| Formula | Case | Theory | Remark | Result |
|---|---|---|---|---|
| SiCl3OC(CH3)(CHC(CH3)(O)) adsorbed on Sc/Si-terminated ScSi(010) (axes c < a < b) | - | rev-vdW-DF2 | a lower, chelated state may have been missed | longest Si-Cl bond length within the adsorbate 2.10 Å |
| La substituting for Si near the a-La2O3/a-SiO2 interface | d = 0.6 Å from interface 1 into a-SiO2, local coordination 4 × O | TASK | one site in one model; shallow levels aren't counted | stable charge across the gap of amorphous La2O3 -1 e |